Simulation summary

PBEsol gives a neutral silicon-on-carbon antisite defect (Si_C) (site 2 of 3) in a sheet of PbSi3C3Sn (calculated in a cell of 32 atoms) a distance between the outermost atomic planes of 10.97 Å, an average displacement of first-nearest-neighbor atoms away from the defect site of 0.321 Å and a largest displacement magnitude among host-lattice atoms of 0.393 Å.
PBEsol predicts that substitutional phosphorus on the sulfur site (P_S) (3-fold site) in a sheet of Bi2S3 (P doping level: 4.76%) has a distance between the outermost atomic planes of 6.730 Å, an average distance from the impurity site to the 3 nearest atoms of 2.699 Å and a relative change in area per atom of -0.246 %.
PBE predicts that the neutral sulfur vacancy (V_S) (site 1 of 5) in a sheet of ordered Sc2Se0.5S2.5 (calculated in a cell of 30 atoms) has a distance between the outermost atomic planes of 6.316 Å, an average displacement of first-nearest-neighbor atoms away from the defect site of 0.115 Å and a largest displacement magnitude among host-lattice atoms of 0.215 Å.
PBE gives a (111) film of TiH2 (about 10 Å thick, with Cl for the outermost H) a distance between the outermost atomic planes of 11.18 Å and a distance from a substituted site to the nearest host atom in the film of 2.435 Å.
PBEsol predicts that S substituting for I in a sheet of CdI2 (under +1% of biaxial strain in its plane, 7.14% S) has a distance between the outermost atomic planes of 3.461 Å, an average distance from the impurity site to the 3 nearest atoms of 2.582 Å and a relative change in area per atom of 0.000 %.
r²SCAN predicts that Sn substituting for Bi in a sheet of MnBi2Te4 (12.5% Sn) has a distance between the outermost atomic planes of 10.91 Å, an average distance from the impurity site to the 6 nearest atoms of 3.133 Å and a relative change in area per atom of -0.848 %.
PBE predicts that the neutral antimony vacancy (V_Sb) in a sheet of BiSbSeTe2 (calculated in a cell of 35 atoms) has a distance between the outermost atomic planes of 7.167 Å, an average displacement of first-nearest-neighbor atoms away from the defect site of 0.061 Å and a largest displacement magnitude among host-lattice atoms of 0.107 Å.
PBEsol predicts that the neutral bismuth vacancy (V_Bi) in a sheet of CdBiO2Cl (calculated in a cell of 20 atoms) has a distance between the outermost atomic planes of 5.799 Å, an average displacement of first-nearest-neighbor atoms away from the defect site of 0.355 Å and a largest displacement magnitude among host-lattice atoms of 2.203 Å.
PBEsol predicts that substitutional fluorine on the oxygen site (F_O) (site 3 of 4) in a sheet of CuGaO2 (F doping level: 6.25%) has a distance between the outermost atomic planes of 8.998 Å, an average distance from the dopant atom to the nearest neighboring atom of 1.835 Å and a relative change in area per atom of -0.410 %.